First-principles data

[r2SCAN] Hf6CN5 (C2/m), +1.6% uniaxial strain along [100], other dimensions held: density of states within about 0.4 eV of the Fermi level = 0.250 states/eV per atom, energy relative to the unstrained cell = 4.851 meV/atom, uniaxial stress, positive in tension = 8.481 GPa
[GFN1-xTB (tight binding)] W3ReSSe7 (P3m1) (remark: doubtful: it relaxed to a cell whose proportions differ from the given one's by over 8%): density of states within about 0.4 eV of the Fermi level = 0.274 states/eV per atom
[r2SCAN] PbRuO3 (Imma): density of states within about 0.4 eV of the Fermi level = 0.352 states/eV per atom, spin polarisation near the Fermi level = -62.87 %, largest spin moment on one atom = 1.087 μB
[r2SCAN] TiMoN2 (Cc), +1.5% (100) biaxial strain: density of states within about 0.4 eV of the Fermi level = 0.367 states/eV per atom, energy relative to the unstrained cell = 8.219 meV/atom, mean in-plane stress, positive in tension = 9.351 GPa
[GFN1-xTB (tight binding)] ZrWS4 (Pc): density of states within about 0.4 eV of the Fermi level = 0.815 states/eV per atom, shear modulus (Hill average) = 30.77 GPa, Young's modulus (Hill average) = 79.88 GPa, Poisson's ratio (Hill average) = 0.298, longitudinal speed of sound in a polycrystal = 4.304 km/s, transverse speed of sound in a polycrystal = 2.308 km/s
[r2SCAN] Hf3TaTi2N6 (C2/m), -4.5% (001) biaxial strain: density of states within about 0.4 eV of the Fermi level = 0.356 states/eV per atom, mean in-plane stress, positive in tension = -31.02 GPa
[PBE] V6O13 (C2/m): density of states within about 0.4 eV of the Fermi level = 0.318 states/eV per atom, spin polarisation near the Fermi level = 65.76 %, largest spin moment on one atom = 0.735 μB
[PBEsol] AuCu7In4 (P-3m1): density of states within about 0.4 eV of the Fermi level = 0.224 states/eV per atom
[PBEsol] Ba3ZrRu2O9 (P63/mmc), -2.4% biaxial strain in the (0001) plane: density of states within about 0.4 eV of the Fermi level = 0.429 states/eV per atom, mean in-plane stress, positive in tension = -6.877 GPa
[r2SCAN] MoSn3S8 (R-3m), +1.2% (0001) biaxial strain: density of states within about 0.4 eV of the Fermi level = 0.449 states/eV per atom, energy relative to the unstrained cell = 1.733 meV/atom, mean in-plane stress, positive in tension = 1.003 GPa
[r2SCAN+rVV10] W3TaS4Se4 (P3m1) (remark: doubtful): density of states within about 0.4 eV of the Fermi level = 0.184 states/eV per atom
[PBE+D3(BJ)] Sn2S2SeTe (P3m1), -1% axial strain in the [0001] direction: density of states within about 0.4 eV of the Fermi level = 0.262 states/eV per atom, energy relative to the unstrained cell = 0.276 meV/atom, uniaxial stress, positive in tension = -0.295 GPa
[PBEsol] Ti5NbN6 (P-3m1), +2.25% axial strain in the [1-100] direction: density of states within about 0.4 eV of the Fermi level = 0.432 states/eV per atom, energy relative to the unstrained cell = 6.109 meV/atom, uniaxial stress, positive in tension = 9.082 GPa
[PBE] La7Ni3 (P6_3mc), -1% (10-10) biaxial strain: density of states within about 0.4 eV of the Fermi level = 1.161 states/eV per atom, energy relative to the unstrained cell = 1.111 meV/atom, mean in-plane stress, positive in tension = -0.528 GPa
[PBE] ZrNbGe2 (Immm): density of states within about 0.4 eV of the Fermi level = 0.487 states/eV per atom
[PBEsol] In6GaSb7 (R3m), +1.6% (0001) biaxial strain (remark: doubtful): density of states within about 0.4 eV of the Fermi level = 0.072 states/eV per atom
[PBEsol] Au10SnBi (C2): density of states within about 0.4 eV of the Fermi level = 0.307 states/eV per atom
[PBE] HfTiSi2 (Pmc21), +4.5% biaxial strain in the (001) plane: density of states within about 0.4 eV of the Fermi level = 0.361 states/eV per atom
[AM05] cobalt disilicide (CoSi2) (Cmce), same cell size and shape as CoGe2: density of states within about 0.4 eV of the Fermi level = 0.378 states/eV per atom
[PBEsol] Ba2CaNb3O9 (Cmmm), -2% axial strain in the [100] direction: density of states within about 0.4 eV of the Fermi level = 0.236 states/eV per atom, energy relative to the unstrained cell = 3.551 meV/atom, uniaxial stress, positive in tension = -4.268 GPa
[revPBE+D3] Ga5SbAs6 (Pmm2): density of states within about 0.4 eV of the Fermi level = 0.183 states/eV per atom
[LAK] Ta3AlC2 MAX phase, +3.6% biaxial (0001) strain at constant perpendicular cell length: density of states within about 0.4 eV of the Fermi level = 0.257 states/eV per atom
[r2SCAN] Hf3TaSe7Te (P3m1), +3% axial strain in the [0001] direction: density of states within about 0.4 eV of the Fermi level = 0.255 states/eV per atom
[PBE] monoclinic Nb6C5, +2.4% axial strain in the [100] direction: density of states within about 0.4 eV of the Fermi level = 0.358 states/eV per atom, energy relative to the unstrained cell = 7.476 meV/atom, uniaxial stress, positive in tension = 8.421 GPa
[PBE] PbSi5C3Ge3 (P3m1): density of states within about 0.4 eV of the Fermi level = 0.152 states/eV per atom
[r2SCAN] ordered PtGe0.25Si0.75 (Cmc2_1), +1% biaxial (001) strain at constant perpendicular cell length: density of states within about 0.4 eV of the Fermi level = 0.253 states/eV per atom, energy relative to the unstrained cell = 3.689 meV/atom, mean in-plane stress, positive in tension = 3.844 GPa
[PBEsol] Au2AgSn3 (R-3c), same cell size and shape as Au2CuSn3: density of states within about 0.4 eV of the Fermi level = 0.344 states/eV per atom
[PBE] NbPt3S6Se2 (P2/m), at a pressure of 6 GPa (remark: doubtful): density of states within about 0.4 eV of the Fermi level = 0.365 states/eV per atom
[SCAN] Zr3TaTe8 (P2/m) (remark: doubtful: the average over energy may be far from the value at the Fermi level itself, and can even change the other way): density of states within about 0.4 eV of the Fermi level = 0.391 states/eV per atom
[SCAN] PdNi5Al6 (C2/m), -0.75% (010) biaxial strain: density of states within about 0.4 eV of the Fermi level = 0.395 states/eV per atom
[PBE+D3] SbB5N6 (R32) (remark: doubtful): density of states within about 0.4 eV of the Fermi level = 0.358 states/eV per atom
[PBEsol] MnFe2Ni9 (P4/mmm), +1.6% biaxial strain in the (001) plane: density of states within about 0.4 eV of the Fermi level = 0.810 states/eV per atom, spin polarisation near the Fermi level = -37.02 %, largest spin moment on one atom = 3.160 μB, energy relative to the unstrained cell = 4.050 meV/atom, mean in-plane stress, positive in tension = 4.013 GPa